DFT results

At the PBEsol level, Cr₅Si₃ (space group P6₃/mcm, no. 193) shows a bulk modulus B of 222 GPa.